Simulation summary

DFT-PBEsol run on GeSi3 [P-4m2], neutral Si vacancy (next to 4 Si), 64-atom cell (remark: doubtful) finished: net spin moment of the cell = 0.316 μB, largest spin moment on one atom = 0.015 μB
DFT-PBEsol run on Li2PtF6 (001) surface [P4_2/mnm], 18.3 Å slab finished: ionization energy = 6.93 eV
rev-vdW-DF2 run on rock-salt LuN (110) surface, 10.1 Å slab (remark: doubtful: it includes the strain energy of another functional's geometry) finished: surface energy = 2.80 J/m²
DFT-PBE run on D023 HfAl3, zirconium dopant on a hafnium site, 25% Zr substitution finished: density of states within about 0.4 eV of the Fermi level = 0.300 states/eV per atom
PBE0@PBE run on InI [Cmcm], isolated sheet, 2 ML finished: ionization energy = 5.44 eV
DFT-r2SCAN run on zinc-blende AlAs (110) surface, 12.2 Å slab finished: computed band gap = 1.38 eV; vs measured: bulk AlAs (F-43m): band gap 2.16 eV (approximate)
PBE+D3(BJ) run on SnSSe [C2/m], isolated sheet, layer count 1 finished: ionization energy = 6.12 eV
DFT-PBE run on Ti (11-20) surface [P6/mmm], 9.0 Å slab finished: density of states within about 0.2 eV of the Fermi level = 1.464 states/eV per atom
PET-OMat-S (machine-learned potential) run on YScInN3 [C2/m] finished: formation energy = -1.13 eV per atom
RPBE run on D022-TiGa3 (100) surface, 7.5 Å slab finished: work function = 4.24 eV
PBE+D3(BJ) run on AlCl3 [C2/m], sheet, 3 layers finished: electron affinity = 2.55 eV
MACE-MPA-0 (machine-learned potential) run on Ti3NbN4 [P4/mmm] finished: lowest optical phonon at the zone centre (negative if imaginary) = 97.05 cm⁻¹
DFT-HSE06 run on CdHgSeTe [P3m1], neutral selenium monovacancy, 36-atom simulation cell finished: computed widest gap near the Fermi level = 1.111 eV, computed gap between filled and empty levels = 1.111 eV
DFT-PBE run on KRb2AgCr2O8 [P-3m1] (remark: doubtful) finished: electron effective mass = 6.67 electron masses
DFT-r2SCAN run on Hf2S2SeTe [P3m1], Y substituting for Hf (6-fold site), 1 in 8 finished: density of states within about 0.4 eV of the Fermi level = 0.205 states/eV per atom
PBE+D4 run on rock-salt BaO [Fm-3m], neutral Ba vacancy, 32-atom cell finished: net spin moment of the cell = 1.974 μB, largest spin moment on one atom = 0.208 μB